First-principles data

According to DFT (r2SCAN), an ordered alloy with La on 1 of 16 Cu sites in Cu (Fm-3m) (neutral Cu15La cell of symmetry Im-3m, in tension along [110], other stresses relaxed) has a lateral strain in the [001] direction at 6.2% elongation of -6.8 % and a lateral strain in the [001] direction at 7.5% elongation of -8.4 %.